## Si(100)-(2×1):F with one F on each dimer atom, etch step (*Ge)SiF3 + HF(g) → *GeH + SiF4(g) (HF breaking the last Si-Ge back bond; once the site has reacted with 2 F2; Ge in place of two of the site's Si neighbours), 1.18 nm² surface cell
r2SCAN+rVV10 results
remark: other bonds change too; the saddle covers only a later part of the step
ZPE correction to the activation energy (from the start of the reaction path): -0.11 eV
ZPVE correction to the saddle-point energy relative to isolated reactants: -0.03 eV

## 2×1-reconstructed Si(001) with rebonded SB steps, otherwise H-terminated, reaction Br* + H* → HBr(g) (recombinative desorption) at the two atoms of the upper terrace's last dimer (Ge-Br and Ge-H), 4.73 nm² surface cell
r2SCAN+rVV10 results
remark: the saddle may be that of another motion
E_ZPE(TS) − E_ZPE(initial state): -0.05 eV